DFT results

Al₂PbMn in I4/mmm, tetragonal; PET-OMat-S (machine-learned potential); elastic constant C11: 83.12 GPa; elastic constant C12: 71.41 GPa; elastic constant C13: 31.25 GPa; elastic constant C33: 87.58 GPa; elastic constant C44: -12.25 GPa
SbAsO₄ in I4₁/a, tetragonal; PBEsol (remark: doubtful: the cell is unstable against strain in DFT); elastic constant C11: 197.2 GPa; elastic constant C12: 167.2 GPa; elastic constant C13: 96.72 GPa; elastic constant C33: 181.3 GPa
CuSrP in F-43m, cubic; PBEsol+D3(BJ) (remark: doubtful: the cell is unstable against strain in DFT); elastic constant C11: 107.1 GPa; elastic constant C12: 39.01 GPa; elastic constant C44: -80.76 GPa
HgPb3Se3Te in R3m; MACE-MPA-0 (machine-learned potential); elastic constant C11: 39.92 GPa; elastic constant C12: 34.59 GPa; elastic constant C13: 10.03 GPa; elastic constant C33: 15.21 GPa; elastic constant C44: 7.87 GPa
PdPtHfZn in F-43m, cubic; SevenNet-l3i5 (machine-learned potential); elastic constant C11: 149.2 GPa; elastic constant C12: 160.8 GPa; elastic constant C44: 44.86 GPa
BiFrF₆ in R-3, rhombohedral; PET-MAD-S 1.6 (machine-learned potential); elastic constant C11: 37.11 GPa; elastic constant C12: 17.36 GPa; elastic constant C13: 9.02 GPa; elastic constant C33: 48.25 GPa; elastic constant C44: -13.04 GPa
BaLuIn2 in P4/mmm; PET-OMAD-S (machine-learned potential); elastic constant C11: 39.11 GPa; elastic constant C12: 42.34 GPa; elastic constant C13: 36.31 GPa; elastic constant C33: 60.48 GPa; elastic constant C44: 31.63 GPa
AgCuPtSb in F-43m, cubic; HSE06 (remark: doubtful: the cell is unstable against strain in DFT); elastic constant C11: 113.6 GPa; elastic constant C12: 129.8 GPa; elastic constant C44: 34.68 GPa
CuBa₂Si in R3m, rhombohedral; PET-OMAD-S (machine-learned potential); elastic constant C11: 51.22 GPa; elastic constant C12: 4.69 GPa; elastic constant C13: 0.00 GPa; elastic constant C33: 0.07 GPa; elastic constant C44: -0.02 GPa
GaNb₂Ti in P4/mmm, tetragonal; PET-OMat-S (machine-learned potential) (remark: doubtful: the cell is unstable against strain in DFT); elastic constant C11: 140.4 GPa; elastic constant C12: 166.2 GPa; elastic constant C13: 97.92 GPa; elastic constant C33: 189.3 GPa; elastic constant C44: 50.48 GPa
In₂RaBr₆ in R3, rhombohedral; PET-MAD-S 1.6+D3(BJ) (machine-learned potential); elastic constant C11: 15.19 GPa; elastic constant C12: 8.40 GPa; elastic constant C13: 4.75 GPa; elastic constant C33: 19.58 GPa; elastic constant C44: 1.78 GPa
AgTlSe in P4/nmm, tetragonal; PET-MAD-S 1.6 (machine-learned potential); elastic constant C11: 45.18 GPa; elastic constant C12: 16.33 GPa; elastic constant C13: 22.17 GPa; elastic constant C33: 25.62 GPa; elastic constant C44: -2.22 GPa
Pb₃HgS₃Se in R3m, rhombohedral; LDA (remark: doubtful: the cell is unstable against strain in DFT); elastic constant C11: 72.54 GPa; elastic constant C12: 82.59 GPa; elastic constant C13: 54.12 GPa; elastic constant C33: 91.44 GPa; elastic constant C44: -14.97 GPa
InRhPdZn in F-43m; PET-OMAD-S (machine-learned potential); elastic constant C11: 139.5 GPa; elastic constant C12: 163.9 GPa; elastic constant C44: 75.22 GPa
SnK₂Cl₆ in P-3m1, trigonal; SOGGA; elastic constant C11: 31.02 GPa; elastic constant C12: 10.10 GPa; elastic constant C13: 0.77 GPa; elastic constant C33: 8.25 GPa; elastic constant C44: -1.59 GPa; highest zone-centre vibration of the computed cell: 303.4 cm⁻¹
TlRb₂NaI₆ in R-3, rhombohedral; PBEsol; elastic constant C11: 20.09 GPa; elastic constant C12: 12.82 GPa; elastic constant C13: 8.12 GPa; elastic constant C33: 13.41 GPa; elastic constant C44: -1.07 GPa